Computed values

Q: What does r2SCAN meta-GGA give for cubic MoBaO₃?
A: The density is 7.01 g/cm³, the cohesive energy is 5.88 eV/atom and the states at Fermi level is 0.309 per eV per atom.
In the lab, MoBaO3 (Pm-3m) shows a density of 7.079 g/cm³ (perovskite type, X-ray cell volume).

Task: estimate the r2SCAN meta-GGA result for Pb₂LiNaTe₃ (space group R3m, no. 160).
Answer: density 5.99 g/cm³ and cohesive energy 2.90 eV/atom

Q: What does r2SCAN meta-GGA give for PdLiNa (space group Pnma, no. 62)?
A: The density is 4.09 g/cm³, the energy above competing phases is 153 meV/atom, the cohesive energy is 2.37 eV/atom and the states at Fermi level is 0.18 per eV per atom.

Q: What does r2SCAN+rVV10 give for Ba₃K₃AsP₂ (space group Cmcm, no. 63)?
A: The density is 3.90 g/cm³, the energy above competing phases is -14 meV/atom and the cohesive energy is 3.12 eV/atom.